First-principles data

crystal; method; remark; result
amorphous 82.7HfO2·12.6BaO·4.7Al2O3; r2SCAN+rVV10; a learned potential made the glass; "harmonic phonon specific heat at 100 K 0.125 kJ/(kg K); harmonic phonon specific heat at 150 K 0.182 kJ/(kg K); harmonic phonon specific heat at 200 K 0.226 kJ/(kg K); harmonic phonon specific heat at 250 K 0.260 kJ/(kg K); harmonic phonon specific heat at 300 K 0.285 kJ/(kg K); harmonic phonon specific heat at 400 K 0.317 kJ/(kg K)"
amorphous 68SiO2·32MgO; r2SCAN+rVV10; a learned potential made the glass; "harmonic phonon specific heat at 500 K 1.00 kJ/(kg K); harmonic phonon specific heat at 600 K 1.06 kJ/(kg K)"
amorphous Fe67B25P8; r2SCAN; a learned potential made the glass; "harmonic phonon specific heat at 500 K 0.545 kJ/(kg K); harmonic phonon specific heat at 600 K 0.556 kJ/(kg K)"
amorphous Si0.8B0.2O0.706N0.796; r2SCAN+rVV10; "a learned potential made the glass; the cells have voids"; "harmonic phonon specific heat at 100 K 0.204 kJ/(kg K); harmonic phonon specific heat at 150 K 0.359 kJ/(kg K); harmonic phonon specific heat at 200 K 0.499 kJ/(kg K); harmonic phonon specific heat at 250 K 0.623 kJ/(kg K); harmonic phonon specific heat at 300 K 0.729 kJ/(kg K); harmonic phonon specific heat at 400 K 0.892 kJ/(kg K)"
amorphous 62TiO2·27GeO2·11ZrO2; r2SCAN+rVV10; a learned potential made the glass; "harmonic phonon specific heat at 500 K 0.715 kJ/(kg K); harmonic phonon specific heat at 600 K 0.743 kJ/(kg K)"
amorphous 38.9Al2O3·54.2HfO2·6.9TiO2; r2SCAN+rVV10; a learned potential made the glass; "harmonic phonon specific heat at 500 K 0.509 kJ/(kg K); harmonic phonon specific heat at 600 K 0.532 kJ/(kg K)"
amorphous 59.2SiO2·18.3B2O3·22.5TiO2; r2SCAN+rVV10; a learned potential made the glass; "harmonic phonon specific heat at 100 K 0.282 kJ/(kg K); harmonic phonon specific heat at 150 K 0.428 kJ/(kg K); harmonic phonon specific heat at 200 K 0.553 kJ/(kg K); harmonic phonon specific heat at 250 K 0.658 kJ/(kg K); harmonic phonon specific heat at 300 K 0.747 kJ/(kg K); harmonic phonon specific heat at 400 K 0.885 kJ/(kg K)"
amorphous As10Se60S30; r2SCAN+rVV10; a learned potential made the glass; "harmonic phonon specific heat at 500 K 0.376 kJ/(kg K); harmonic phonon specific heat at 600 K 0.379 kJ/(kg K)"
Ni70B30 glass; r2SCAN; a learned potential made the glass; "harmonic phonon specific heat at 500 K 0.523 kJ/(kg K); harmonic phonon specific heat at 600 K 0.534 kJ/(kg K)"
amorphous Si0.95Al0.05O0.907N0.712; r2SCAN+rVV10; a learned potential made the glass; "harmonic phonon specific heat at 100 K 0.207 kJ/(kg K); harmonic phonon specific heat at 150 K 0.359 kJ/(kg K); harmonic phonon specific heat at 200 K 0.495 kJ/(kg K); harmonic phonon specific heat at 250 K 0.613 kJ/(kg K); harmonic phonon specific heat at 300 K 0.712 kJ/(kg K); harmonic phonon specific heat at 400 K 0.863 kJ/(kg K)"
amorphous Ge23Te29Se48; r2SCAN+rVV10; a learned potential made the glass; "harmonic phonon specific heat at 100 K 0.196 kJ/(kg K); harmonic phonon specific heat at 150 K 0.229 kJ/(kg K); harmonic phonon specific heat at 200 K 0.246 kJ/(kg K); harmonic phonon specific heat at 250 K 0.254 kJ/(kg K); harmonic phonon specific heat at 300 K 0.260 kJ/(kg K); harmonic phonon specific heat at 400 K 0.265 kJ/(kg K)"
amorphous 29.9Ga2O3·57.1SnO2·13ZnO; r2SCAN+rVV10; a learned potential made the glass; "harmonic phonon specific heat at 100 K 0.176 kJ/(kg K); harmonic phonon specific heat at 150 K 0.264 kJ/(kg K); harmonic phonon specific heat at 200 K 0.334 kJ/(kg K); harmonic phonon specific heat at 250 K 0.386 kJ/(kg K); harmonic phonon specific heat at 300 K 0.425 kJ/(kg K); harmonic phonon specific heat at 400 K 0.475 kJ/(kg K)"
amorphous Y54Si27Ti12Hf7 oxide; r2SCAN+rVV10; a learned potential made the glass; "harmonic phonon specific heat at 500 K 0.585 kJ/(kg K); harmonic phonon specific heat at 600 K 0.608 kJ/(kg K)"
amorphous 61.3Ta2O5·24.2BaO·14.5GeO2; r2SCAN+rVV10; a learned potential made the glass; "harmonic phonon specific heat at 500 K 0.355 kJ/(kg K); harmonic phonon specific heat at 600 K 0.367 kJ/(kg K)"
amorphous Zr67Si33 oxynitride with 22% N; r2SCAN+rVV10; a learned potential made the glass; "harmonic phonon specific heat at 500 K 0.607 kJ/(kg K); harmonic phonon specific heat at 600 K 0.634 kJ/(kg K)"
amorphous C74H26 at 2.023 g/cm³; r2SCAN+rVV10; a learned potential made the glass; "harmonic phonon specific heat at 500 K 1.48 kJ/(kg K); harmonic phonon specific heat at 600 K 1.69 kJ/(kg K)"
amorphous Si29C42H29 (2.321 g/cm3); r2SCAN+rVV10; a learned potential made the glass; "harmonic phonon specific heat at 500 K 1.23 kJ/(kg K); harmonic phonon specific heat at 600 K 1.34 kJ/(kg K)"
amorphous B57Mg31Si12 oxide; r2SCAN+rVV10; a learned potential made the glass; "harmonic phonon specific heat at 500 K 1.15 kJ/(kg K); harmonic phonon specific heat at 600 K 1.24 kJ/(kg K)"
amorphous Ge14.29Te85.71; r2SCAN+rVV10; a learned potential made the glass; "harmonic phonon specific heat at 100 K 0.172 kJ/(kg K); harmonic phonon specific heat at 150 K 0.190 kJ/(kg K); harmonic phonon specific heat at 200 K 0.197 kJ/(kg K); harmonic phonon specific heat at 250 K 0.201 kJ/(kg K); harmonic phonon specific heat at 300 K 0.203 kJ/(kg K); harmonic phonon specific heat at 400 K 0.205 kJ/(kg K)"
amorphous 73GeO2·11SiO2·10ZnO·6TiO2; r2SCAN+rVV10; a learned potential made the glass; "harmonic phonon specific heat at 500 K 0.642 kJ/(kg K); harmonic phonon specific heat at 600 K 0.671 kJ/(kg K)"
Fe66Co20Y14 glass; r2SCAN; a learned potential made the glass; "harmonic phonon specific heat at 500 K 0.398 kJ/(kg K); harmonic phonon specific heat at 600 K 0.401 kJ/(kg K)"
amorphous Al56Lu33Ti11 oxide; r2SCAN+rVV10; a learned potential made the glass; "harmonic phonon specific heat at 500 K 0.535 kJ/(kg K); harmonic phonon specific heat at 600 K 0.558 kJ/(kg K)"
Co73Mo6B21 glass; r2SCAN; a learned potential made the glass; "harmonic phonon specific heat at 100 K 0.219 kJ/(kg K); harmonic phonon specific heat at 150 K 0.309 kJ/(kg K); harmonic phonon specific heat at 200 K 0.363 kJ/(kg K); harmonic phonon specific heat at 250 K 0.398 kJ/(kg K); harmonic phonon specific heat at 300 K 0.420 kJ/(kg K); harmonic phonon specific heat at 400 K 0.447 kJ/(kg K)"
amorphous Ge11As11Te16Se62; r2SCAN+rVV10; a learned potential made the glass; "harmonic phonon specific heat at 100 K 0.209 kJ/(kg K); harmonic phonon specific heat at 150 K 0.245 kJ/(kg K); harmonic phonon specific heat at 200 K 0.263 kJ/(kg K); harmonic phonon specific heat at 250 K 0.272 kJ/(kg K); harmonic phonon specific heat at 300 K 0.278 kJ/(kg K); harmonic phonon specific heat at 400 K 0.283 kJ/(kg K)"
amorphous Ge34Sb13Te23S30; r2SCAN+rVV10; a learned potential made the glass; "harmonic phonon specific heat at 100 K 0.213 kJ/(kg K); harmonic phonon specific heat at 150 K 0.255 kJ/(kg K); harmonic phonon specific heat at 200 K 0.276 kJ/(kg K); harmonic phonon specific heat at 250 K 0.288 kJ/(kg K); harmonic phonon specific heat at 300 K 0.295 kJ/(kg K); harmonic phonon specific heat at 400 K 0.303 kJ/(kg K)"
amorphous 50Al2O3·50Nb2O5; r2SCAN+rVV10; a learned potential made the glass; "harmonic phonon specific heat at 500 K 0.697 kJ/(kg K); harmonic phonon specific heat at 600 K 0.728 kJ/(kg K)"
amorphous 61.4HfO2·20.5Al2O3·18.1TiO2; r2SCAN+rVV10; a learned potential made the glass; "harmonic phonon specific heat at 500 K 0.450 kJ/(kg K); harmonic phonon specific heat at 600 K 0.468 kJ/(kg K)"
amorphous Ta74Ge26 oxide; r2SCAN+rVV10; a learned potential made the glass; "harmonic phonon specific heat at 500 K 0.384 kJ/(kg K); harmonic phonon specific heat at 600 K 0.399 kJ/(kg K)"
amorphous Ga20Ge14Si16S50; r2SCAN+rVV10; a learned potential made the glass; "harmonic phonon specific heat at 500 K 0.530 kJ/(kg K); harmonic phonon specific heat at 600 K 0.539 kJ/(kg K)"
amorphous 74.2HfO2·19.5Y2O3·6.3Ta2O5; r2SCAN+rVV10; a learned potential made the glass; "harmonic phonon specific heat at 500 K 0.358 kJ/(kg K); harmonic phonon specific heat at 600 K 0.369 kJ/(kg K)"
amorphous In6Ge23Se71; r2SCAN+rVV10; a learned potential made the glass; "harmonic phonon specific heat at 500 K 0.307 kJ/(kg K); harmonic phonon specific heat at 600 K 0.309 kJ/(kg K)"
amorphous 39.9Al2O3·32.2SiO2·28MgO; r2SCAN+rVV10; a learned potential made the glass; "harmonic phonon specific heat at 100 K 0.248 kJ/(kg K); harmonic phonon specific heat at 150 K 0.422 kJ/(kg K); harmonic phonon specific heat at 200 K 0.571 kJ/(kg K); harmonic phonon specific heat at 250 K 0.694 kJ/(kg K); harmonic phonon specific heat at 300 K 0.792 kJ/(kg K); harmonic phonon specific heat at 400 K 0.930 kJ/(kg K)"